Ir$_2$Ru$_4$WTa (No. 12) by HSE06 -> density of states within about 0.2 eV of the Fermi energy 0.621 states/eV per atom